Calculated properties

crystal, space group, functional, remark, direct absorption onset at α = 1 μm⁻¹ [eV], calculated absorption onset relative to the band gap [eV], direct absorption onset at α = 10 μm⁻¹ [eV], α_direct at λ = 589 nm [per μm], photovoltaic efficiency limit of a 0.5 μm film from direct optical transitions [%]
Tl3Mg2SnCl9, P-3m1, r²SCAN shifted to the HSE06 gap + SOC, -, 3.76, 0.23, 4.51, 0.00, 0.4
Au2Rb3I, I4/mmm, r²SCAN shifted to the HSE06 gap, -, 3.27, 0.06, 3.31, 0.00, 2.4
CoHoO3, Pnma, r²SCAN+U shifted to the HSE06 gap, 4f levels left out, 3.30, 0.12, 3.50, 0.00, 2.3
RbFr5H6, C2/m, r²SCAN+rVV10 shifted to the HSE06 gap, -, 2.89, 0.02, 3.64, 0.00, 5.9
CuHo2Ge4O12, P-1, r²SCAN shifted to the HSE06 gap, 4f levels left out, 5.33, 1.04, 5.89, 0.00, 0.0
PbFCl-type SrIF, -, r²SCAN shifted to the HSE06 gap + SOC, -, 5.40, 0.20, 5.84, 0.00, 0.0
Ba5Sc6O14, Cmc21, r²SCAN shifted to the HSE06 gap, -, 5.31, 0.24, 6.24, 0.00, 0.0
AgK2Cs3Cl6, C2/m, r²SCAN+rVV10 shifted to the HSE06 gap, -, 5.87, 1.09, 6.56, 0.00, 0.0
C14H15ClN4O, P-1, r²SCAN+rVV10 shifted to the HSE06 gap, -, 4.07, 0.02, 4.10, 0.00, 0.0
W3Sc2O12, Pbcn, r²SCAN shifted to the HSE06 gap, -, 5.89, 0.12, 6.10, 0.00, 0.0
InTlCs2Cl4, P2/m, r²SCAN+rVV10 shifted to the HSE06 gap, -, 4.05, 0.47, 4.49, 0.00, 0.1
CaK4Cl6, R-3c, r²SCAN+rVV10 shifted to the HSE06 gap, -, 6.64, 0.05, 7.40, 0.00, 0.0
Pr2(HPO3)3·H2O, P2_1/c, r²SCAN shifted to the HSE06 gap, 4f levels left out, 7.48, 0.05, 7.95, 0.00, 0.0
CoLiAsO4, P2_1/m, r²SCAN+U shifted to the HSE06 gap, -, 4.69, 0.70, 5.38, 0.00, 0.0
Nb2O5, P1, r²SCAN shifted to the HSE06 gap, -, 4.21, 1.16, 4.70, 0.00, 0.1
BiScB2O6, R-3, r²SCAN shifted to the HSE06 gap + SOC, -, 4.50, 0.16, 4.53, 0.00, 0.0